First-principles data

Ni$_{3}$Si (space group Pm-3m, no. 221), substitutional Si on the Ni sublattice paired with a single Ni vacancy by DFT-PBEsol (remark: the same calculation in r2SCAN missed its lab check on diffusion in compounds) → effective defect formation energy in the stoichiometric compound at 300 °C 2.63 eV